DFT results

wurtzite AlN with In on 8.33% of the cation sites, with the dopants filling whole columns along c, stress-free, Al44In4N48 cell | r2SCAN+rVV10 (remark: not checked against measurements) | cell parameter a 3.138 angstrom | c-axis lattice constant 5.035 angstrom
amorphous In-Ga-Zn oxide (In:Ga:Zn = 3:1:2), O atom (bonded to 3 In and 1 Zn; to 2 In and 1 Zn without the defect; 3.13 Å from the defect) at an O vacancy holding one H (charge -1; as H on metal; the missing O was bonded to 3 In and 1 Zn; nearest metals Zn at 1.7 Å, In at 2.1 Å, In at 2.4 Å, In at 2.5 Å and In at 3.5 Å) | LAK on r2SCAN geometries (remark: such values missed their lab check; a learned potential made the glass; it may ionize in a larger cell; metals trap two of the electrons, and in HSE06 such forms are almost never as stable as charge +1) | ¹⁷O QCC (C_Q) 2.26 MHz
gaseous HfBr4, name: hafnium tetrabromide | binary-encounter-Bethe (BEB) theory on Hartree-Fock orbitals with an ωB97M-V threshold (remark: not checked against measurements; Hartree-Fock's electronic state may differ from DFT's) | maximum of the total ionization cross section σ_ion(E) for electron collisions 18.7 Å² | peak position of the electron-impact ionization cross section 64 eV
SiOCH, modeled as methylated amorphous SiO₂ with 2.8 Si-CH₃ and 1.4 OH per nm², reaction [C5H9N2]* + RuO4 → [C5H9N2]O2RuO2* at a full inhibitor layer of 1,3-dimethylimidazol-2-ylidene (bound by IMe + H* → C5H9N2*; 0.7 per nm²), 1.45 nm² cell | HSE06-D3(BJ)//r2SCAN+rVV10 (remark: not checked against measurements; a product has no bond to the surface, and might desorb; one patch of a glass that a learned potential made; the slab may have a lower form) | ΔE_rxn (separated reactants → adsorbed products) -1.85 eV